Pd₂HgIn [Fm3̄m]
functional: DFT-r2SCAN
Pd d-band mismatch vs. Cu (occupied states): 0.09 eV